Simulation summary

crystal & space group & functional & result \\
\hline
Mn2FeAuN & P4/mmm & DFT-r2SCAN & ρλ product along the least favorable axis 23.0 ×10⁻¹⁶ Ω m²; degree of spin polarization of the current 36 % \\
MgVNi14 & P4/mmm & DFT-r2SCAN & Fermi-level DOS projected onto V 3d orbitals (per eV per V atom) 0.89; Fermi-level DOS projected onto Ni 3d orbitals (per eV per Ni atom) 0.96 \\
Ni2TiAl & Fm-3m & DFT-r2SCAN & elastic constant C11 237 GPa; elastic constant C12 153 GPa; elastic constant C44 102 GPa \\
MgMn2RuC & P4/mmm & DFT-r2SCAN & interband ε2 averaged over 800–2500 nm 24 \\
TaMoN & P4/nmm & DFT-r2SCAN & plasma energy 5.54 eV; Fermi velocity vF (rms) 7.88 ×10⁵ m/s; λ × ρ0 13.2 ×10⁻¹⁶ Ω m²; minimum plasma energy ħω_p 2.05 eV; maximum Drude plasma frequency 6.63 eV; ρ × λ (best axis) 9.32 ×10⁻¹⁶ Ω m² \\
C12H22N6O10 & P-1 & r²SCAN+rVV10 & E_form -0.26 eV/atom \\
HgUI6 & P-1 & DFT-HSE06 & calculated energy band gap 2.17 eV \\
NiAu2InO6 & C2/c & r²SCAN+U & average nickel spin moment with its induced spin polarisation included 1 μB \\
Ba4LuSbO8 & Cmmm & DFT-HSE06 & calculated energy band gap 4.61 eV \\
ScMnSi2 & Pbam & DFT-r2SCAN & shear modulus 95.3 GPa; Young's modulus 220 GPa; Poisson's ratio (μ) 0.15; theoretical density 4.36 g/cm^3; incompressibility K 103 GPa; AU 0.13 \\
CaMg3Ni & Cmmm & DFT-r2SCAN & EFG Vzz (Ca) -1.47 ×10²¹ V/m²; quadrupole asymmetry parameter for calcium 0.36; modulus of the calcium nuclear quadrupole coupling e²Qq/h 1.45 MHz; highest Ca NQR frequency 0.307 MHz; EFG Vzz (Ni) -2.29 ×10²¹ V/m²; quadrupole asymmetry parameter for nickel 0.18 \\
C8H16Cl2N2OPtS & P-1 & r²SCAN+rVV10 & Bader volume averaged over Cl sites 31.0 Å^3 \\